Computed values

compound & symmetry & method & remark & ΔE$_f$ [eV per atom] \\
\hline
SrB2O3F2 & P31m & RPA@r2SCAN & - & -3.2 \\
Y3Sc3C2 & C2 & DFT (r2SCAN) & - & -0.3 \\
HfMo$_2$Se$_4$Te$_2$ & No. 156 & hybrid DFT (HSE06) & doubtful: it includes the strain energy of another functional's geometry & -0.8 \\
HfZrMoO$_6$ & No. 8 & DFT (r2SCAN) & - & -3.2 \\